Computed values

substitutional O on the Se site in a freestanding pentagonal PdSe2 monolayer by r²SCAN+rVV10 -> most stable charge with Fermi level in mid gap 0.00 e
tetragonal TlCu4S3 (P4/mmm), after r2SCAN structural relaxation by PBEsol + Boltzmann transport with a constant mean free path (remark: the same calculation in r2SCAN missed its lab check; so anisotropic that a polycrystal's value can lie far from the mean) -> apparent carrier density from the size of the mean Hall coefficient at 295 K 0.952 ×10²² cm⁻³, Hall mobility at 295 K per nm of mean free path 2.36 cm²/(V s)
a-HfO2/a-InGa3Zn2O8 interface with a nearby oxygen vacancy, site with 2 Ga and 1 In neighbors in amorphous InGa3Zn2O8, 5.0 Å away from interface 2 by r2SCAN (remark: one site in one model; a metastable level in HSE06; the glass itself may hold the carrier; includes a wider rearrangement of the stack; the same calculation in HSE06 missed its lab check) -> transition level above valence band of amorphous InGa3Zn2O8 (+1/0) 1.11 eV
amorphous phase of SiO2, reaction Si-O + HCl → Si-Cl + H-O of one molecule with one Si-O bond, lowest obtained in a survey of bonds of the same type by PBE0-D3(BJ) on r²SCAN+rVV10 geometries (remark: barely checked against measurements; a learned potential made the glass; probably about 0.2 eV too low, to judge by coupled cluster on molecules; a higher saddle may lie on the way) -> transition-state energy (relative to the free gas and the empty glass) 0.70 eV
amorphous 2:1:2 indium-gallium-zinc oxide, Ga atom (bonded to 5 O at 1.85 to 2.02 Å), pristine structure from quench run 3 by r2SCAN (remark: such values missed their lab check; a learned potential made the glass; the sign means little, as η is near 1) -> quadrupole coupling C_Q of ⁷¹Ga -11.0 MHz, field-gradient asymmetry η 0.91
monoclinic ZrO2, space group P21/c, doped with erbium (12.5% of cation sites) and containing 3.12% compensating oxygen vacancies, zero external stress, random alloy modelled by one Zr28Er4O62 SQS by HSE06 on r²SCAN+rVV10 geometries (remark: not checked against measurements; 4f levels left out) -> computed band gap (counting any defect levels) 5.0 eV
gas-phase dissociative ionization e⁻ + Hdmamp → CH2NMe2 + (CH3)2COH⁺ + 2 e⁻, parent molecule: 1-dimethylamino-2-methyl-2-propanol by r²SCAN-D4//ωB97X-D3(BJ) -> thermochemical threshold energy at 0 K 9.05 eV
bare copper(111), reaction [CH3S]* + Ru(tmm)(CO)3 → [CH3S]Ru(tmm)(CO)2* + CO (Ru(tmm)(CO)3 = tricarbonyl(trimethylenemethane)ruthenium) at a full inhibitor layer of methanethiol (bound by MeSH → CH3S* + ½ H2; 6.1 per nm²), less one molecule per cell,, 1.48 nm² surface unit cell, gas-phase pressure of 10 Pa by transition-state theory on r²SCAN+rVV10 (remark: not checked against measurements; an unconfirmed saddle; with estimated vibrations) -> Arrhenius activation energy of the reaction from the adsorbed state (250 °C) 1.54 eV, log10 of the prefactor of the reaction from the adsorbed state in s⁻¹ (250 °C) 13.0, log10 of the rate constant of the reaction from the adsorbed state in s⁻¹ (250 °C) -1.8, log10 of the reverse rate constant in s⁻¹ (250 °C) 2.2, log10 of the reaction probability per collision (250 °C) -12.6
one adsorbed F atom on an Ni(111) substrate by RPBE -> distance to the nearest Ni atom (at the easiest hop's saddle) 2.02 Å, height above the clean surface's outermost atom (at the easiest hop's saddle) 1.60 Å, Bader charge (at the easiest hop's saddle) -0.67 e, magnitude of its Hirshfeld spin moment (at the easiest hop's saddle) 0.07 μB
m-zirconium dioxide, Zn interstitial by HSE06 (remark: a lower state may be missing; the host's gap may be too narrow; this method missed its lab check) -> transition level above valence band (+2/0) 4.24 eV, transition level below conduction band (+2/0) 1.03 eV
ligand exchange reaction [Co(H2O)6]³⁺ + HO2⁻ → [Co(HO2)(H2O)5]²⁺ + H2O in water, ligand, in any protonation state: peroxide by r²SCAN-D4/SMD//B3LYP-D4 with no outer waters (remark: the same calculation in ωB97M-V/SMD missed its lab check; the method's mean absolute error on like measurements is 8.8 log units; a ligand is largely a radical, so the oxidation state is only formal) -> log10 of the binding constant at 25 °C 32.8
Si(100)-(2×1), with one H on each dimer atom, band of the antisymmetric C-H stretch of CH3 bonded to C (2 modes per cell) at the reacting site after the step Si-H* + Si(nPr)Cl3 → Si-Si(nPr)Cl2* + HCl, 1.2 nm² cell by r²SCAN+rVV10 (remark: the product may have lower forms) -> harmonic wavenumber of the band's lowest mode 3086 cm-1, harmonic wavenumber of the band's highest mode 3093 cm-1
(10-10) 180° domain wall in wurtzite ZnS, IDB* boundary on {10-10}, +2% equibiaxial strain ⊥ c by r²SCAN+rVV10 -> mean bond length of Zn (inside a domain) 2.348 Å, mean bond length of Zn (at the wall) 2.347 Å, mean bond length of Zn (at the moving wall's transition state) 2.332 Å
clean Si(001)-(2×1) under +3.0% biaxial strain, reaction As (adatom) + Si (top layer) → As (top layer) + Si (adatom) (an adatom's exchange into the top layer), periodic surface cell, 2.51 nm² by r²SCAN+rVV10 (remark: not checked against measurements; a bare dimer is flat rather than buckled in some state; a structure isn't fully relaxed; its electronic state is in doubt; on this stretched face a flat dimer may be lower) -> reaction energy -0.33 eV
fcc silver, Sb at a substitutional site by PBEsol (remark: this method missed its lab check) -> isotropic principal value of the elastic dipole (positive if it expands the crystal) 5.8 eV
monoclinic HfO2(-111) ALD starting surface with 2.3 terminal hydroxyls and 2.3 bridging hydroxyls (OH) per nm², reaction O-H* + WF6 → O-WF5* + HF (first ligand exchange), periodic surface cell, 1.31 nm² by RPBE//r²SCAN+rVV10 (remark: not checked against measurements; includes a rearrangement after desorption; other bonds change too) -> desorption energy of the gaseous product -0.50 eV
the aqueous cleavage of the Si-Ge bond of Si(GeH3)(OH)2-GeH3 (a cluster model of SiGe) by NH3, 3 further explicit waters, etchant at 1 mol/L, associative path by r²SCAN-D4/SMD//B3LYP-D4 (remark: this method missed its lab check; in ωB97M-V/SMD it lies below a neighboring minimum, so is no barrier from that side; the vibrations don't confirm a saddle) -> Gibbs energy of the second transition state relative to the separated reactants (Si-Ge breaks, 25 °C) 68.3 kJ/mol
amorphous hydrogenated silicon-rich nitride (SiN:H) with 13 atomic percent hydrogen (simulation cell Si52N56H16), reaction Si-Si + HF → Si-F + H-Si of one molecule with one Si-Si bond, one scissile bond of 2.6 Å chosen for a low-energy transition state, 2 N and 2 Si around the attacked Si, 1 N and 3 Si around the leaving Si at 109°, 112° and 126° to the scissile bond by PBE0-D3(BJ) on r²SCAN+rVV10 geometries (remark: the glass is a bond-switching model) -> computed gap of the cell at Γ (before the molecule comes) 4.08 eV, computed gap of the cell at Γ (with the molecule beside it, before it reacts) 4.07 eV, computed gap of the cell at Γ (at the transition state) 4.00 eV, computed gap of the cell at Γ (in the product) 4.23 eV
CH2CHCH2* dissociation to CH2CHCH* and H* on the Co/Si-terminated CoSi(100) surface with 13.7 preadsorbed Si atoms per nm², cell cross-section 1.17 nm^2 by optB88-vdW//rev-vdW-DF2 (remark: the same calculation in rev-vdW-DF2 missed its lab check on clean surfaces' barriers; the surface itself rearranges; the barrier may be far too high, as the path may not begin at the reactant's lowest pose) -> reverse activation barrier from the separately adsorbed products 1.87 eV
gas-phase dissociative electron attachment e⁻ + Te(OMe) → Te + OCH3⁻ by r²SCAN-D4//ωB97X-D3(BJ) (remark: not checked against measurements) -> thermochemical threshold energy at 0 K 0.63 eV
Ru(0001) surface with a 1/4 ML p(2×2) oxygen adlayer in hcp hollow sites, surface Ru atom (bonded to O and 9 Ru, and to C of the adsorbate; 1.1 Å below the adsorbate-free surface's top heavy atom; one of 2 alike) beside reacted AlHMe2 (split into CH4Al (on O and Ru) and CH3 (on Ru)), 0.99 nm⁻² coverage by RPBE ΔSCF on r²SCAN+rVV10 geometries (remark: its lab check passed, but had no case like this; other products may be lower) -> core-level Ru 3d5/2 binding energy (from the Fermi level, calibrated to one measured line) 280.12 eV, core-level Ru 3d5/2 binding-energy shift (relative to the substrate's own line) 0.13 eV
bare W(110), reaction [S]* + Mo(NtBu)2(NMe2)2 → NMe2* + [S]Mo(NtBu)2(NMe2)* (Mo(NtBu)2(NMe2)2 = bis(tert-butylimido)bis(dimethylamido)molybdenum) at a full inhibitor layer of butanethiol (bound by BuSH → C4H9* + S* + ½ H2; 2.7 per nm²), 1.48 nm² cell by r²SCAN+rVV10 (remark: not checked against measurements) -> reaction energy (from the separated reactants to the adsorbed products) 0.52 eV
interface between NaCl-type TiC(001) and fcc Cu(111), lower crystal first, 3:5 ratio of surface cells, max. strain 1.3%, 14° between close-packed directions of adjacent crystals by PBEsol (remark: the same calculation in r2SCAN missed its lab check; an idealized interface) -> work of adhesion (between the lower TiC and the upper Cu) 2.18 J/m²
fourth transition state in the aqueous cleavage of the Si-N bond of Si(NH2)2F-NHSiH3 (a cluster model of silicon nitride) by HF2⁻, 3 further explicit waters, etchant at 1 mol/L, associative path; at this point: H transfer by ωB97M-V/SMD//B3LYP-D4 -> Si-N Wiberg bond order (bond to the leaving group) 0.38, intrinsic atomic orbital charge on the central Si 1.86 e, intrinsic atomic orbital charge on the leaving N -0.93 e